Calculated properties

* scandium indium aluminum nitride ScInAl2N4 (Pm, no. 6): r2SCAN (remark: doubtful) hole effective mass mh* harmonically averaged over directions 1.364 m_e
* Hf2SnS3Se3 (Cm, no. 8), free-standing 2D crystal, 1-layer slab: PBE+D3(BJ) hole effective mass mh* harmonically averaged over directions 0.233 m_e
* In2SeS (R3m, no. 160): LDA hole effective mass mh* harmonically averaged over directions 0.149 m_e
* HfSSe (P2/m), sheet, 3 layers: LDA hole effective mass mh* harmonically averaged over directions 0.176 m_e
* indium gallium aluminum arsenide InGaAlAs3 (Imm2, no. 44): PBE (remark: doubtful: the gap is so narrow that the bands may be inverted) hole effective mass mh* harmonically averaged over directions 0.061 m_e
* magnesium mercury sulfide MgHgS2 (R3m, no. 160): PBE hole effective mass mh* harmonically averaged over directions 0.290 m_e, G_Hill 17.32 GPa, aggregate Young's modulus Y (VRH) 46.83 GPa, elastic tensor component C11 82.88 GPa, elastic tensor component C12 42.19 GPa
* hafnium zirconium selenide HfZrSe4 (C2/m, no. 12): r2SCAN+rVV10 hole effective mass mh* harmonically averaged over directions 0.320 m_e
* Zn2CdSSe2 (P1, no. 1): r2SCAN hole effective mass mh* harmonically averaged over directions 0.351 m_e, mixing energy relative to Cd3SSe2 and Zn3SSe2 in the R3 structure 9.387 meV/atom
* SnGeS4 (P2/m, no. 10): PBE+D3(BJ) (remark: doubtful) hole effective mass mh* harmonically averaged over directions 0.789 m_e
* 3R-MoSSe (R3m): LDA hole effective mass mh* harmonically averaged over directions 0.740 m_e
* Hf2SSe3 (C2/m, no. 12): optB88-vdW hole effective mass mh* harmonically averaged over directions 0.322 m_e
* potassium lithium niobium oxide K3LiNb4O12 (R3m, no. 160): PBEsol hole effective mass mh* harmonically averaged over directions 1.559 m_e, mixing energy relative to LiNbO3 and KNbO3 in the R3c structure 28.43 meV/atom
* In3AlB2P3Sb3 (P31m, no. 157): PBE hole effective mass mh* harmonically averaged over directions 0.181 m_e
* HfNI (R-3m): LDA hole effective mass mh* harmonically averaged over directions 0.523 m_e
* Rb-Li-Au compound Rb2LiAu3 (P-3m1, no. 164): PBEsol (remark: doubtful: the gap is so narrow that the bands may be inverted) hole effective mass mh* harmonically averaged over directions 0.616 m_e
* α-cristobalite SiO2 (P41212): PBEsol hole effective mass mh* harmonically averaged over directions 1.721 m_e
* Sb3As5O12 (P1): rSCAN hole effective mass mh* harmonically averaged over directions 2.774 m_e
* Sn2Ge2TeS5 (P2_1, no. 4): GLLB-SC hole effective mass mh* harmonically averaged over directions 1.266 m_e
* Na6AsPSe8 (P-4, no. 81): revPBE hole effective mass mh* harmonically averaged over directions 0.911 m_e, mixing energy relative to Na3AsSe4 and Na3PSe4 in the P-421c structure 0.243 meV/atom
* Janus SnSSe (P3m1), sheet, 4 layers: PBE+D3 hole effective mass mh* harmonically averaged over directions 0.400 m_e
* Bi2SeS2 (Pm): LDA hole effective mass mh* harmonically averaged over directions 0.236 m_e
* rucklidgeite (PbBi2Te4) (R-3m, no. 166), free-standing 2D crystal, 1-layer slab: optB88-vdW hole effective mass mh* harmonically averaged over directions 0.325 m_e
* SnGeS2 (P2_1/m, no. 11), free-standing 2D crystal, 2 layers thick: LDA hole effective mass mh* harmonically averaged over directions 0.434 m_e
* SnZnSSe (R3m, no. 160): LDA hole effective mass mh* harmonically averaged over directions 0.378 m_e